DFT results

LDA gives PtNiSiGe (Pm, #6) (SL with (m, n) = (1, 1)) a near-Fermi-level density of states (DOS, window half-width ≈ 0.4 eV) of 0.290 states/eV per atom.
PBEsol predicts that TiAl (P4/nmm, #129) (SL with (m, n) = (2, 2)) has a near-Fermi-level density of states (DOS, window half-width ≈ 0.4 eV) of 0.901 states/eV per atom, a directionally averaged bare plasma frequency of 4.433 eV, a Drude ħω_p (ab-plane component) of 4.506 eV, an ω$_p$ ∥ c of 4.285 eV, an orientation-averaged ρλ product of 10.47 10⁻¹⁶ Ω m² and an ab-plane ρ × λ of 9.864 10⁻¹⁶ Ω m².
PBEsol predicts that Cu$_2$PdSn (Pmn2$_1$, #31) has a near-Fermi-level density of states (DOS, window half-width ≈ 0.4 eV) of 0.348 states/eV per atom.
PBE+D3(BJ) gives Li$_2$CuHgSb$_2$ (P3m1, #156) (SL with (m, n) = (1, 1)) a near-Fermi-level density of states (DOS, window half-width ≈ 0.4 eV) of 0.280 states/eV per atom, a shear modulus (VRH average) of 16.61 GPa, an E$_{VRH}$ of 45.30 GPa and a highest zone-center phonon frequency of the computed cell of 277.5 cm⁻¹.
LDA predicts that NbMoSe$_2$S$_2$ (P3m1, #156) (SL with (m, n) = (4, 4)) (remark: doubtful) has a near-Fermi-level density of states (DOS, window half-width ≈ 0.4 eV) of 0.401 states/eV per atom.
LAK predicts that MoWSi$_2$C$_4$ (P3m1, #156) (SL with (m, n) = (1, 1)) has a near-Fermi-level density of states (DOS, window half-width ≈ 0.4 eV) of 0.361 states/eV per atom.
r2SCAN predicts that tetragonal rutile VO$_2$ has a near-Fermi-level density of states (DOS, window half-width ≈ 0.4 eV) of 0.467 states/eV per atom, a spin polarisation of the electronic states near the Fermi level of 99.59 % and a largest on-site spin moment of 1.118 μB.
revTPSS gives Fe2Ni2Co (P4/m) (1 + 1 superlattice) (remark: doubtful: the average over energy may be far from the value at the Fermi level itself, and can even change the other way) a near-Fermi-level density of states (DOS, window half-width ≈ 0.4 eV) of 0.790 states/eV per atom and a spin polarisation of the electronic states near the Fermi level of -47.07 %.